Computed values

PET-OMat-S (machine-learned potential) gives Mn$_3$Fe$_3$Co$_2$ intermetallic (space group Pmm2) (1 + 1 superlattice) a volume of 10.3 Å³/atom.

r2SCAN predicts that the vanadium cobalt nickel silicide V$_2$CoNiSi$_2$ (space group P$\bar{6}$m2) (1 + 1 superlattice) has a volume of 11.7 Å³/atom.

r2SCAN predicts that ordered Ti$_3$Sn$_{0.5}$Ge$_{0.5}$N (space group C2/m) (2 + 2 superlattice) has a volume of 14.1 Å³/atom.

SOGGA predicts that Ge2AsP (space group Aem2) (2 + 2 superlattice) has a volume of 18.3 Å³/atom.